First-principles data

1. wurtzite BAs: r²SCAN's bands and phonons, by Fröhlich's formula Fröhlich coupling α of the more strongly coupled carrier, with r2SCAN's phonons 0.0
2. LiCuCdGeS4 (I-4): r²SCAN's bands and phonons, by Fröhlich's formula Fröhlich coupling α of the more strongly coupled carrier, with r2SCAN's phonons 1.0
3. Sr2AlNbO6 (Fm-3m): r²SCAN's bands and phonons, by Fröhlich's formula Fröhlich coupling α of the more strongly coupled carrier, with r2SCAN's phonons 3.4